First-principles data

r2SCAN+rVV10 gives an m-ZrO2 (010) slab in vacuum (P21/c, 6 cation layers) (2 Cl in place of one O, substitution density 1 per 27 Å² on each surface) (remark: the same calculation in HSE06 missed its lab check; the k-mesh can miss a band edge) an ionisation energy from the bulk band edge (mean of both faces) of 8.58 eV.

one-shot HSE06 on r2SCAN+rVV10 orbitals and geometries gives a free-standing (201) film of 5 cation layers cut from antipolar orthorhombic (Pbca) Hf0.5Zr0.5O2 (indexed on a 10.0 × 5.2 × 5.1 Å cell, Hf and Zr in alternate planes, bare) (remark: this method missed its lab check; it may have no barrier to the lower form; only metastable; the k-mesh can miss a band edge) an E_vac − E_VBM(bulk) on the side with the higher vacuum level of 7.83 eV and a depth of the bulk valence band maximum below the lower of the two surface vacuum levels of 7.50 eV.

one-shot HSE06 on r2SCAN+rVV10 orbitals and geometries gives an m-HfO2 (001) slab in vacuum (P21/c, 6 cation layers) (2 O adsorbed as peroxide per 26 Å² cell on each surface) (remark: this method missed its lab check; the k-mesh can miss a band edge) an ionisation energy from the bulk band edge (mean of both faces) of 9.64 eV.